[PBEsol] Mg₂CdN₂ (magnesium cadmium nitride) in I4/mmm: lowest ω_opt(Γ) (< 0 if imaginary) = 118.0 cm⁻¹